rearranged form of bare C54-TiSi2(001), after adsorbing 0.6 Br per nm², reaction HBr(g) → Br(surface) + 1/2 H2(g), 1.57 nm² cell / RPBE//r2SCAN+rVV10 (remark: not checked against measurements; a rebuilt layer, which a real surface needn't reach) / mean reaction energy (from zero up to this coverage): -1.17 eV